Simulation summary

Within r2SCAN + transition-state theory, H interstitial in 1:1:1 (In:Sn:Zn) amorphous In-Sn-Zn oxide (150-atom sample no. 3) (remark: a learned potential made the glass; not checked against measurements) is found to have a ratio of the proton's diffusivity to the deuteron's (at 100 °C) of 1.1, a ratio of the proton's diffusivity to the deuteron's (at 200 °C) of 1.2, a ratio of the proton's diffusivity to the deuteron's (at 300 °C) of 1.3 and a ratio of the proton's diffusivity to the deuteron's (at 400 °C) of 1.4.
Within r2SCAN + transition-state theory, hydrogen interstitial (H_i) in amorphous Sn-Zn oxide with Sn:Zn = 1:2 (154-atom sample no. 4) (remark: a learned potential made the glass; not checked against measurements) is found to have a ratio of the proton's diffusivity to the deuteron's (at 100 °C) of 2.9, a ratio of the proton's diffusivity to the deuteron's (at 200 °C) of 2.3, a ratio of the proton's diffusivity to the deuteron's (at 300 °C) of 2.0 and a ratio of the proton's diffusivity to the deuteron's (at 400 °C) of 1.8.
Within r2SCAN + transition-state theory, H interstitial in 1:1:2 (In:Ga:Zn) amorphous In-Ga-Zn oxide (162-atom sample no. 1) (remark: a learned potential made the glass; not checked against measurements) is found to have a ratio of the proton's diffusivity to the deuteron's (at 100 °C) of 2.4.